DFT results

ordered LaCuAl$_{1.5}$Ga$_{1.5}$ (space group #5) / WC (remark: doubtful: it includes the strain energy of another functional's geometry) / E$_{f}$ -0.56 eV/atom